Relaxed structures from a DFT study of interstitial Zn at the As core of the perfect 60° dislocation in GaAs (F-43m)

They can include metastable forms and reference structures, such as a clean host or a free molecule. Learned potentials proposed many of the starting structures, and made any amorphous part.

The defect in the dipole's cell (As288Ga288Zn, charge +1, net moment 1 μB), relaxed in r2SCAN:
577
Lattice="18.9511 -19.7375 -0.8986 22.6495 19.7375 0.508 0 0 16.0337" pbc="T T T"
As 24.833 -0.433 -0.224
As 23.024 -3.708 0.019
Ga 18.354 -2.879 0.008
Ga 25.329 -2.87 0.02
Ga 23.186 -6.172 0.146
As 16.114 -3.754 0.093
As 20.639 -16.86 0.205
Ga 23.016 -16.023 0.203
As 23.186 -13.558 0.234
As 25.607 -10.275 0.233
Ga 20.929 -9.452 0.223
As 20.879 -6.991 0.167
As 27.959 -6.923 0.21
Ga 16.276 -6.198 0.226
As 30.338 -3.437 0.19
Ga 16.122 -16.035 0.264
As 16.277 -13.581 0.324
Ga 25.549 -12.765 0.252
Ga 18.579 -12.74 0.263
As 18.626 -10.284 0.267
Ga 27.952 -9.441 0.275
Ga 30.3 -5.994 0.275
Ga 14.072 -9.482 0.382
As 14.018 -7.058 0.389
As 11.787 -10.284 0.508
Ga 11.679 -2.994 0.47
Ga 32.874 -2.739 0.493
Ga 9.478 -6.329 0.618
As 7.168 -7.032 0.716
As 9.477 -3.93 0.723
As 11.377 -0.586 0.703
As 40.413 -0.436 0.66
As 33.499 -0.317 0.737
Ga 35.908 0.447 0.691
As 36.46 2.87 0.835
Ga 5.159 -2.853 0.869
Ga 1.179 0.444 1.044
Ga 32.141 3.972 1.006
Ga 34.446 7.046 0.957
As 5.712 -0.434 1.068
Ga 8.153 0.364 1.1
As 8.83 2.763 1.131
As 29.905 3.115 1.142
As 32.134 6.362 1.057
Ga 27.569 7.082 1.238
Ga 29.821 10.293 1.16
Ga 11.373 3.47 1.288
As 11.319 6.01 1.259
Ga 13.658 6.929 1.337
As 13.659 9.446 1.28
As 27.529 9.504 1.253
Ga 22.976 10.284 1.349
Ga 25.326 13.589 1.336
Ga 25.456 3.747 1.413
As 18.417 6.162 1.413
As 25.321 6.192 1.352
Ga 20.723 6.989 1.405
As 20.672 9.449 1.376
Ga 16.005 10.274 1.352
As 23.024 12.74 1.377
As 16.062 12.76 1.355
Ga 18.422 13.558 1.396
As 25.494 16.043 1.413
As 16.283 2.842 1.48
As 23.222 2.863 1.508
Ga 18.582 3.701 1.501
As 18.614 16.022 1.456
Ga 20.987 16.864 1.462
As 14.581 -0.53 1.654
Ga 16.795 0.41 1.721
Ga 23.636 0.424 1.738
As 21.38 -0.437 1.763
As 28.279 -0.358 1.773
As 19.532 -3.716 2.034
Ga 21.808 -2.879 1.994
As 26.609 -3.658 2.068
Ga 14.969 -2.949 2.096
Ga 28.953 -2.771 2.123
Ga 30.27 0.908 2.063
Ga 19.532 -16.02 2.217
Ga 22.037 -12.732 2.238
As 22.094 -10.267 2.229
Ga 24.423 -9.453 2.226
As 17.426 -7.011 2.232
As 24.392 -6.977 2.165
Ga 19.706 -6.171 2.163
Ga 26.719 -6.138 2.19
As 17.198 -16.883 2.254
As 19.708 -13.562 2.26
Ga 15.182 -12.728 2.341
As 29.118 -10.318 2.299
Ga 17.486 -9.459 2.275
As 31.476 -6.888 2.31
As 15.202 -10.293 2.372
Ga 12.883 -6.288 2.42
As 12.783 -3.877 2.421
Ga 10.638 -9.512 2.532
Ga 33.852 -6.122 2.455
As 34.011 -3.637 2.504
As 10.613 -7.11 2.59
Ga 36.445 -2.861 2.566
Ga 6.07 -6.208 2.747
As 36.962 -0.431 2.683
Ga 39.342 0.423 2.672
As 6.151 -3.777 2.845
Ga 8.45 -3.095 2.788
Ga 32.569 0.734 2.784
Ga 35.463 3.793 2.858
As 35.541 6.216 2.94
As 2.258 -0.414 3.038
As 33.173 3.088 2.978
As 9.045 -0.732 3.108
Ga 4.633 0.436 3.062
As 5.2 2.863 3.1
Ga 7.645 3.625 3.135
Ga 30.999 7.119 3.084
As 30.966 9.522 3.141
Ga 28.766 3.909 3.164
As 7.758 6.114 3.161
As 28.722 6.316 3.225
Ga 10.137 6.893 3.242
As 12.682 2.713 3.324
As 24.116 9.459 3.345
Ga 12.488 10.319 3.263
Ga 26.396 10.308 3.273
As 26.423 12.743 3.322
As 26.604 2.915 3.423
Ga 15.007 3.641 3.436
As 14.886 6.124 3.362
As 21.891 6.164 3.414
Ga 17.215 6.971 3.403
Ga 24.169 7.011 3.36
As 17.182 9.446 3.364
Ga 19.511 10.266 3.381
As 19.569 12.731 3.397
Ga 21.897 13.565 3.391
Ga 24.422 16.89 3.433
Ga 13.161 0.248 3.463
As 19.783 2.862 3.531
Ga 22.055 3.71 3.497
As 22.089 16.023 3.455
Ga 20.205 0.42 3.741
Ga 27.053 0.5 3.726
As 17.955 -0.443 3.77
As 24.834 -0.432 3.786
As 23.025 -3.708 4.028
Ga 18.362 -2.883 4.023
Ga 25.33 -2.869 4.029
As 16.125 -3.758 4.119
As 20.64 -16.858 4.212
Ga 23.019 -16.022 4.206
As 23.187 -13.556 4.241
As 25.607 -10.275 4.241
Ga 20.929 -9.45 4.23
As 20.879 -6.99 4.175
As 27.959 -6.922 4.219
Ga 16.279 -6.2 4.241
Ga 23.186 -6.171 4.154
As 30.337 -3.437 4.199
Ga 16.12 -16.034 4.27
As 16.276 -13.581 4.329
Ga 25.55 -12.764 4.259
Ga 18.578 -12.737 4.27
As 18.625 -10.282 4.275
Ga 27.952 -9.441 4.283
Ga 30.3 -5.994 4.283
Ga 14.074 -9.489 4.395
As 14.024 -7.068 4.406
Ga 11.654 -3.03 4.427
As 11.147 -0.653 4.405
As 11.785 -10.282 4.513
Ga 32.872 -2.739 4.501
Ga 9.474 -6.371 4.627
As 7.161 -7.048 4.726
As 9.473 -3.987 4.743
As 40.415 -0.435 4.666
As 33.494 -0.317 4.744
Ga 35.901 0.448 4.695
As 36.459 2.87 4.841
Ga 5.163 -2.856 4.876
Ga 1.185 0.445 5.046
Ga 32.141 3.972 5.014
Ga 34.445 7.048 4.964
As 5.703 -0.438 5.066
Ga 8.125 0.346 5.083
As 8.822 2.75 5.144
As 29.906 3.113 5.15
As 32.134 6.361 5.065
Ga 27.567 7.078 5.247
Ga 29.815 10.281 5.168
Ga 11.359 3.457 5.283
As 11.317 6.003 5.265
Ga 13.655 6.925 5.341
As 13.658 9.444 5.287
As 27.524 9.498 5.262
Ga 25.329 13.59 5.343
Ga 25.455 3.746 5.422
As 18.412 6.154 5.42
As 25.319 6.19 5.361
Ga 20.718 6.985 5.413
As 20.671 9.445 5.384
Ga 16.003 10.272 5.359
Ga 22.976 10.282 5.357
As 23.026 12.739 5.384
As 16.061 12.76 5.363
Ga 18.421 13.558 5.403
As 25.497 16.042 5.42
As 16.265 2.837 5.484
As 23.222 2.862 5.517
Ga 18.569 3.69 5.508
As 18.614 16.022 5.463
Ga 20.986 16.865 5.468
As 14.458 -0.543 5.587
Ga 16.689 0.391 5.7
As 21.392 -0.44 5.781
As 28.28 -0.358 5.782
Ga 23.644 0.425 5.753
As 19.537 -3.718 6.048
Ga 21.812 -2.882 6.007
As 26.61 -3.658 6.077
Ga 14.942 -2.93 6.096
Ga 28.953 -2.771 6.132
Ga 30.271 0.908 6.074
Ga 19.528 -16.016 6.221
Ga 22.034 -12.728 6.243
As 22.092 -10.264 6.237
Ga 24.423 -9.451 6.234
As 17.43 -7.014 6.245
As 24.392 -6.976 6.174
Ga 19.708 -6.173 6.175
Ga 26.719 -6.138 6.199
As 17.194 -16.881 6.261
As 19.706 -13.559 6.266
As 29.118 -10.321 6.307
Ga 17.487 -9.461 6.287
As 31.475 -6.89 6.318
Ga 15.184 -12.736 6.35
As 15.206 -10.304 6.381
Ga 12.873 -6.274 6.42
As 12.759 -3.86 6.408
Ga 10.64 -9.523 6.543
Ga 33.851 -6.123 6.462
As 34.008 -3.638 6.511
As 10.614 -7.123 6.603
Ga 36.441 -2.862 6.572
As 36.953 -0.43 6.687
Ga 39.329 0.425 6.671
Ga 6.07 -6.21 6.754
Ga 8.454 -3.098 6.788
Ga 32.571 0.733 6.795
As 6.153 -3.777 6.853
Ga 35.463 3.792 6.866
As 35.54 6.214 6.947
As 2.257 -0.413 7.042
As 33.174 3.088 6.986
As 9.047 -0.73 7.103
Ga 4.635 0.44 7.063
As 5.197 2.866 7.107
Ga 7.643 3.625 7.139
Ga 30.999 7.116 7.093
As 30.966 9.517 7.149
Ga 28.766 3.907 7.172
As 7.757 6.114 7.17
As 28.721 6.313 7.233
Ga 10.136 6.889 7.247
As 12.674 2.708 7.327
Ga 12.487 10.317 7.27
Ga 26.394 10.306 7.282
As 26.423 12.742 7.329
As 26.605 2.914 7.431
Ga 14.998 3.641 7.442
As 14.883 6.123 7.369
As 21.888 6.161 7.422
Ga 17.212 6.968 7.41
Ga 24.166 7.008 7.368
As 17.181 9.444 7.372
As 24.114 9.457 7.353
Ga 19.51 10.264 7.388
As 19.568 12.729 7.404
Ga 21.896 13.564 7.397
Ga 24.42 16.891 7.436
Ga 13.147 0.243 7.462
As 19.776 2.859 7.537
Ga 22.05 3.706 7.504
As 22.088 16.022 7.46
As 17.916 -0.446 7.742
Ga 20.176 0.414 7.734
Ga 27.056 0.499 7.737
As 24.839 -0.434 7.798
As 23.027 -3.71 8.039
Ga 18.348 -2.881 8.026
Ga 25.332 -2.871 8.039
As 16.109 -3.751 8.116
As 20.633 -16.857 8.215
Ga 23.009 -16.014 8.207
As 23.183 -13.551 8.246
As 25.606 -10.273 8.248
Ga 20.929 -9.453 8.241
As 20.88 -6.992 8.187
As 27.96 -6.924 8.227
Ga 16.274 -6.195 8.247
Ga 23.187 -6.173 8.164
As 30.338 -3.438 8.208
Ga 16.121 -16.035 8.281
As 16.276 -13.581 8.343
Ga 25.547 -12.761 8.264
Ga 18.578 -12.74 8.281
As 18.625 -10.284 8.286
Ga 27.953 -9.443 8.291
Ga 30.3 -5.995 8.291
Ga 14.075 -9.496 8.398
As 14.023 -7.075 8.397
Ga 11.644 -3.025 8.423
As 11.134 -0.65 8.411
As 11.787 -10.29 8.524
Ga 32.874 -2.739 8.51
Ga 9.471 -6.377 8.634
As 7.158 -7.052 8.734
As 9.469 -3.991 8.749
As 40.393 -0.436 8.663
Ga 35.907 0.448 8.707
As 33.498 -0.317 8.754
Ga 5.151 -2.859 8.877
As 36.459 2.871 8.851
Ga 1.149 0.45 9.031
Ga 32.141 3.97 9.023
Ga 34.446 7.042 8.974
As 5.683 -0.44 9.073
Ga 8.11 0.339 9.066
As 32.134 6.358 9.073
As 8.812 2.744 9.152
As 29.906 3.111 9.158
Ga 29.814 10.277 9.175
Ga 11.346 3.452 9.277
As 11.316 6 9.274
Ga 13.654 6.924 9.347
Ga 27.565 7.075 9.254
As 13.657 9.443 9.296
As 27.522 9.495 9.27
Ga 25.324 13.586 9.349
Ga 25.453 3.743 9.429
As 18.411 6.153 9.428
As 25.318 6.188 9.368
Ga 20.717 6.984 9.421
As 20.67 9.444 9.392
Ga 16.002 10.271 9.366
Ga 22.973 10.28 9.365
As 23.022 12.737 9.392
As 16.059 12.758 9.37
Ga 18.418 13.556 9.41
As 25.488 16.038 9.425
As 16.264 2.835 9.488
As 23.219 2.86 9.523
Ga 18.568 3.69 9.515
As 18.609 16.02 9.469
Ga 20.979 16.863 9.471
As 14.46 -0.538 9.593
Ga 16.697 0.388 9.694
As 21.377 -0.441 9.777
As 28.282 -0.36 9.792
Ga 23.633 0.422 9.755
Ga 21.805 -2.882 10.012
As 19.528 -3.717 10.052
As 26.611 -3.659 10.086
Ga 14.948 -2.928 10.106
Ga 28.955 -2.773 10.141
Ga 30.273 0.906 10.084
Ga 19.531 -16.022 10.231
As 22.094 -10.268 10.247
Ga 24.423 -9.454 10.244
As 24.393 -6.978 10.183
Ga 19.704 -6.172 10.182
Ga 26.72 -6.139 10.208
As 17.197 -16.884 10.271
As 19.708 -13.564 10.276
Ga 22.036 -12.732 10.255
As 29.118 -10.324 10.316
Ga 17.485 -9.459 10.295
As 17.424 -7.011 10.251
As 31.475 -6.891 10.327
Ga 15.182 -12.728 10.362
As 15.201 -10.293 10.395
Ga 12.88 -6.307 10.416
As 12.774 -3.897 10.379
Ga 33.852 -6.123 10.471
As 34.01 -3.638 10.521
Ga 10.638 -9.529 10.551
As 10.612 -7.13 10.61
Ga 36.445 -2.862 10.582
As 36.962 -0.431 10.7
Ga 39.341 0.422 10.688
Ga 6.064 -6.219 10.76
Ga 8.433 -3.119 10.784
Ga 32.573 0.733 10.804
As 6.133 -3.786 10.857
Ga 35.464 3.792 10.877
As 2.196 -0.413 11.028
Ga 4.538 0.459 11.016
As 33.174 3.088 10.996
As 35.541 6.215 10.958
As 8.93 -0.726 11.133
As 5.181 2.868 11.105
Ga 7.631 3.629 11.141
Ga 30.998 7.112 11.101
Ga 28.765 3.904 11.18
As 7.751 6.116 11.175
As 28.72 6.311 11.241
As 30.964 9.513 11.157
As 12.68 2.747 11.346
Ga 10.132 6.885 11.254
Ga 12.487 10.316 11.279
Ga 26.392 10.302 11.29
As 26.416 12.738 11.337
As 26.603 2.913 11.439
As 14.887 6.132 11.378
As 21.888 6.161 11.43
Ga 17.218 6.972 11.419
Ga 24.166 7.007 11.376
As 17.18 9.446 11.38
As 24.112 9.455 11.361
Ga 19.51 10.264 11.396
As 19.565 12.728 11.411
Ga 21.891 13.562 11.404
Ga 24.403 16.885 11.438
Ga 13.289 0.348 11.507
As 19.778 2.86 11.543
Ga 15.023 3.656 11.455
Ga 22.052 3.706 11.512
As 22.076 16.02 11.466
As 17.919 -0.444 11.745
Ga 20.179 0.415 11.739
Ga 27.053 0.498 11.742
As 24.834 -0.434 11.801
As 23.024 -3.71 12.044
Ga 18.351 -2.878 12.035
Ga 25.33 -2.871 12.045
As 16.11 -3.75 12.124
As 11.204 -0.768 12.077
As 20.637 -16.86 12.229
Ga 23.013 -16.025 12.222
Ga 20.929 -9.453 12.249
As 20.879 -6.992 12.193
As 27.96 -6.924 12.236
Ga 23.186 -6.173 12.171
As 30.339 -3.438 12.217
Ga 16.122 -16.036 12.29
As 16.277 -13.582 12.35
As 23.186 -13.559 12.258
Ga 25.548 -12.765 12.277
Ga 18.579 -12.741 12.288
As 18.626 -10.285 12.292
As 25.606 -10.275 12.258
Ga 27.952 -9.443 12.3
Ga 16.271 -6.196 12.255
Ga 30.301 -5.995 12.3
Ga 14.07 -9.479 12.415
As 14.013 -7.052 12.424
Ga 11.651 -3.155 12.401
As 11.785 -10.284 12.536
Ga 32.875 -2.739 12.519
Ga 9.464 -6.391 12.641
As 7.151 -7.059 12.741
As 40.412 -0.437 12.685
Ga 35.908 0.447 12.716
As 9.442 -4.003 12.753
As 33.499 -0.318 12.763
Ga 5.129 -2.867 12.878
As 36.46 2.869 12.86
As 5.537 -0.426 13.02
Ga 7.882 0.369 13.042
Ga 32.141 3.972 13.032
Ga 34.446 7.046 12.985
Ga 1.178 0.445 13.067
As 32.133 6.361 13.083
As 8.779 2.727 13.151
As 29.905 3.114 13.168
Ga 29.812 10.271 13.183
Ga 11.352 3.454 13.312
As 11.31 5.999 13.287
Ga 27.565 7.073 13.262
As 13.656 9.441 13.305
As 27.52 9.492 13.278
Ga 25.453 3.743 13.437
As 18.415 6.157 13.438
As 25.317 6.187 13.377
Ga 13.656 6.921 13.361
Ga 20.721 6.985 13.43
As 20.67 9.445 13.401
Ga 16.003 10.27 13.376
Ga 22.973 10.28 13.373
As 23.017 12.736 13.399
As 16.06 12.758 13.38
Ga 18.42 13.556 13.42
Ga 25.317 13.584 13.356
As 25.47 16.036 13.429
As 16.277 2.843 13.501
As 23.22 2.86 13.532
Ga 18.58 3.695 13.524
As 18.613 16.021 13.48
Ga 20.985 16.863 13.486
As 14.472 -0.518 13.634
Ga 16.72 0.398 13.705
As 21.382 -0.44 13.782
As 28.28 -0.358 13.799
Ga 23.636 0.423 13.762
Ga 21.807 -2.882 14.019
As 19.531 -3.716 14.059
As 26.61 -3.658 14.093
Ga 14.947 -2.93 14.108
Ga 28.953 -2.771 14.149
Ga 30.272 0.908 14.091
Ga 19.532 -16.021 14.243
As 24.392 -6.978 14.191
Ga 19.706 -6.172 14.189
Ga 26.719 -6.139 14.215
As 17.197 -16.883 14.28
As 19.709 -13.563 14.285
Ga 22.037 -12.733 14.264
As 22.094 -10.268 14.255
As 29.118 -10.32 14.324
Ga 17.487 -9.461 14.301
Ga 24.423 -9.453 14.252
As 17.427 -7.014 14.256
As 31.476 -6.89 14.335
Ga 15.183 -12.731 14.368
As 15.203 -10.296 14.399
Ga 12.866 -6.257 14.446
As 12.751 -3.828 14.444
Zn 10.939 -0.475 14.389
Ga 33.852 -6.123 14.48
As 34.011 -3.638 14.53
Ga 10.64 -9.515 14.563
As 10.61 -7.112 14.624
Ga 36.445 -2.862 14.592
As 36.962 -0.431 14.709
Ga 39.341 0.422 14.698
Ga 6.047 -6.235 14.768
Ga 8.389 -3.133 14.789
Ga 32.571 0.733 14.811
As 6.1 -3.809 14.861
Ga 35.464 3.791 14.884
As 8.645 -0.731 15.028
As 33.174 3.088 15.004
As 35.541 6.214 14.966
As 2.249 -0.415 15.068
Ga 4.622 0.441 15.104
As 5.192 2.865 15.125
Ga 30.999 7.119 15.111
Ga 7.635 3.623 15.155
Ga 28.765 3.909 15.189
As 7.755 6.112 15.187
As 28.721 6.316 15.25
As 30.966 9.522 15.167
Ga 10.132 6.891 15.269
Ga 12.487 10.317 15.288
Ga 26.387 10.296 15.299
As 26.403 12.728 15.345
As 12.701 2.727 15.366
As 26.604 2.915 15.448
As 14.892 6.135 15.39
As 21.888 6.16 15.439
Ga 17.221 6.976 15.429
Ga 24.166 7.005 15.385
As 17.183 9.449 15.389
As 24.108 9.452 15.37
Ga 19.512 10.267 15.405
As 19.568 12.731 15.422
Ga 21.896 13.565 15.416
Ga 15.029 3.658 15.464
Ga 22.054 3.707 15.521
As 22.086 16.022 15.48
Ga 24.418 16.889 15.459
Ga 13.344 0.306 15.621
As 19.782 2.861 15.554
Ga 20.189 0.416 15.745
As 17.931 -0.442 15.76
Ga 27.052 0.499 15.751
